First-principles data

At the r2SCAN, of the electrons alone, at long wavelengths level, α-Bi2O3 shows an index of refraction (n) of 2.430 and a birefringence Δn of 0.161. When it is measured, the refractive index is 2.45 (monoclinic, at 589 nm, only one index listed).
At the r2SCAN, of the electrons alone, at long wavelengths level, cubic K2SiF6 (Fm-3m) shows an index of refraction (n) of 1.360 and a birefringence Δn of 0.000. In the lab, it shows a refractive index of 1.339 (hieratite, cubic, at 589 nm).
According to r2SCAN, of the electrons alone, at long wavelengths, TaWO5(ClO2) (P-1) has an index of refraction (n) of 2.069 and a birefringence Δn of 0.390.
At the r2SCAN, of the electrons alone, at long wavelengths level, CsVWO6 (Ima2) shows an index of refraction (n) of 2.215 and a birefringence Δn of 0.235.